First-principles data

the gas-phase dissociation GeCl(NMe2)⁺ → GeCl⁺ + NMe2
functional: ωB97M-V//ωB97X-D3(BJ)
remark: not checked against measurements
ΔE_diss(0 K): 2.26 eV

Si(SiCl₃)Cl₂⁺ formation from gaseous Si₂HCl₅⁺ by neutral loss of H, parent molecule: pentachlorodisilane
functional: ωB97M-V//ωB97X-D3(BJ)
remark: not checked against measurements
ΔE_diss(0 K): 1.49 eV

breakup of the free negative ion GeHI₃⁻ into GeHI₂ and I⁻ fragments
functional: ωB97M-V//ωB97X-D3(BJ)
remark: not checked against measurements
ΔE_diss(0 K): 1.64 eV

gas-phase dissociation Cu(acac)(PF3)⁻ → Cu(PF3)⁻ + acac, acac: acetylacetonato
functional: ωB97M-V//ωB97X-D3(BJ)
remark: not checked against measurements
ΔE_diss(0 K): 3.45 eV